Computed values

According to r2SCAN+rVV10, polar o-HfO₂ with 6.25% of the cations replaced by Ce ((111) layer biaxially strained by -2%, one Hf₃₀Ce₂O₆₄ quasirandom cell, no configurational averaging) has a Born effective charge Z* of Ce (average) of 5.50 e, a Born effective charge Z* of Hf (average) of 5.24 e and a Born effective charge Z* of O (average) of -2.63 e.

According to r2SCAN+rVV10, tetragonal ZrO₂:Ce (P42/nmc, Ce at 6.25% of cations) (fully relaxed Zr₃₀Ce₂O₆₄ supercell, one special quasi-random structure) has a Born effective charge Z* of Ce (average) of 5.41 e, a Born effective charge Z* of Zr (average) of 5.48 e and a Born effective charge Z* of O (average) of -2.74 e.

At the r2SCAN+rVV10 level, monoclinic ZrO₂, space group P21/c, with Ce substituted on 12.5% of the cation sublattice (epitaxial constraint: polar phase (111), biaxial strain +2%, orientation of lowest energy for this phase, 1 SQS, Zr₂₈Ce₄O₆₄) shows a Born effective charge Z* of Ce (average) of 5.65 e, a Born effective charge Z* of Zr (average) of 5.37 e and a Born effective charge Z* of O (average) of -2.70 e.

According to r2SCAN+rVV10, tetragonal Hf₀.₅Zr₀.₅O₂:Ce (P42/nmc, Ce at 6.25% of cations) (epitaxial constraint: polar phase (001), biaxial strain 0%, orientation of lowest energy for this phase, 1 SQS, Hf₁₅Zr₁₅Ce₂O₆₄) has a Born effective charge Z* of Ce (average) of 5.38 e, a Born effective charge Z* of Hf (average) of 5.33 e, a Born effective charge Z* of Zr (average) of 5.41 e and a Born effective charge Z* of O (average) of -2.69 e.

According to r2SCAN+rVV10, polar o-Hf₀.₅Zr₀.₅O₂ with 3.12% of the cations replaced by Ce (fully relaxed Zr₁₆Hf₁₅CeO₆₄ supercell, one special quasi-random structure) has a Born effective charge Z* of Ce (average) of 5.50 e, a Born effective charge Z* of Hf (average) of 5.27 e, a Born effective charge Z* of Zr (average) of 5.35 e and a Born effective charge Z* of O (average) of -2.66 e.

According to r2SCAN+rVV10, monoclinic HfO₂, space group P21/c, with Ce substituted on 12.5% of the cation sublattice (epitaxial constraint: polar phase (111), biaxial strain +2%, orientation of lowest energy for this phase, 1 SQS, Hf₂₈Ce₄O₆₄) has a Born effective charge Z* of Ce (average) of 5.58 e, a Born effective charge Z* of Hf (average) of 5.22 e and a Born effective charge Z* of O (average) of -2.63 e.

At the r2SCAN+rVV10 level, polar o-ZrO₂ with 12.5% of the cations replaced by Ce (fully relaxed Zr₂₈Ce₄O₆₄ supercell, one special quasi-random structure) shows a Born effective charge Z* of Ce (average) of 5.57 e, a Born effective charge Z* of Zr (average) of 5.43 e and a Born effective charge Z* of O (average) of -2.73 e.